DFT results

1. BiSeO [I4/mmm], at 4 GPa: DFT (r2SCAN) calculated minimum direct band gap 0.898 eV
2. PbHg4S4Se [R3m, #160], fixed CdHg4S4Se cell: TPSSh calculated minimum direct band gap 0.778 eV